formula & system & theory & remark & result \\
\hline
gaseous HfF4(NH3) & name: amminetetrafluorohafnium & PBE0-D3(BJ)//ωB97X-D3(BJ) & not checked against measurements & vertical IP 12.55 eV; IP_ad (cation is a complex of weakly interacting fragments) 10.36 eV \\
gaseous c-C4F8 & name: octafluorocyclobutane & ωB97M-V//ωB97X-D3(BJ) & probably too low, as the hole spreads too widely & vertical IP 12.00 eV \\
gaseous SnH3(NMe2) & name: (dimethylamido)trihydridotin & CCSD(T)//ωB97X-D3(BJ) & not checked against measurements & vertical IP 8.18 eV; adiabatic ionization energy 7.56 eV \\
gaseous c-C4H7F & name: fluorocyclobutane & B2GP-PLYP-D3(BJ)//ωB97X-D3(BJ) & - & vertical IP 11.18 eV; adiabatic ionization energy 9.87 eV \\